| compound | space group | system | theory | result |
|---|---|---|---|---|
| LuScN2 | P4/mmm, no. 123 | - | r²SCAN+rVV10 | ρ_calc 8.39 g/cm3; cohesive energy per atom 6.77 eV/atom |
| Sr3Mg3W2O12 | Ia-3d, no. 230 | - | DFT-r2SCAN | ρ_calc 5.61 g/cm3; cohesive energy per atom 5.94 eV/atom |
| KRu(PO4)2 | C2/m, no. 12 | - | DFT-r2SCAN | ρ_calc 3.29 g/cm3; ΔE vs. competing phases -4 meV/atom; cohesive energy per atom 5.05 eV/atom |
| BaLaCuFeO5 | P4mm, no. 99 | - | r²SCAN+U | ρ_calc 6.47 g/cm3; ΔE vs. competing phases -2 meV/atom |
| Bi8B27O36F9 | P1 | no spin | r²SCAN+rVV10 | ρ_calc 4.25 g/cm3; cohesive energy per atom 6.10 eV/atom |
| lithium calcium germanate | Pmn21, no. 31 | - | DFT-PBE | ρ_calc 3.27 g/cm3; cohesive energy per atom 4.91 eV/atom |
| Bi2B2O3Te3 | P-1, no. 2 | - | r²SCAN+rVV10 | ρ_calc 6.35 g/cm3; cohesive energy per atom 4.77 eV/atom |
| HfTiNi2Ir4 | I4/mmm, no. 139 | - | DFT-r2SCAN | ρ_calc 16.52 g/cm3; ΔE vs. competing phases 27 meV/atom; cohesive energy per atom 6.79 eV/atom; total DOS at the Fermi energy 0.59 per eV per atom |
| K2Nb2F11 | I4/mmm, no. 139 | - | DFT-r2SCAN | ρ_calc 2.94 g/cm3; ΔE vs. competing phases 95 meV/atom; cohesive energy per atom 4.86 eV/atom; total DOS at the Fermi energy 0.69 per eV per atom |
| MnPdF6 | R-3 | - | DFT-PBE | ρ_calc 4.26 g/cm3; ΔE vs. competing phases -37 meV/atom; cohesive energy per atom 3.71 eV/atom |
| CsBeVS4 | I-4, no. 82 | - | r²SCAN+rVV10 | ρ_calc 3.05 g/cm3; cohesive energy per atom 4.33 eV/atom |
| CuCd2ScTe4 | R3m, no. 160 | - | DFT-r2SCAN | ρ_calc 5.76 g/cm3; ΔE vs. competing phases 62 meV/atom; cohesive energy per atom 3.08 eV/atom |